Within BEEF-vdW, Fe3Cu (space group Pm-3m) (remark: doubtful) is found to have a Hill-averaged shear modulus G_H of 32.50 GPa, a Hill Young's modulus E_H of 90.77 GPa, an elastic modulus C11 of 155.7 GPa, an elastic modulus C12 of 150.8 GPa, an elastic modulus C13 of 136.8 GPa and an elastic modulus C33 of 159.1 GPa.

Within PET-OMat-S (machine-learned potential), Ba8InN4 (space group R-3m) is found to have a Hill-averaged shear modulus G_H of 6.35 GPa, a Hill Young's modulus E_H of 16.79 GPa, an elastic modulus C11 of 38.81 GPa, an elastic modulus C12 of 18.90 GPa, an elastic modulus C13 of 7.47 GPa and an elastic modulus C33 of 15.83 GPa.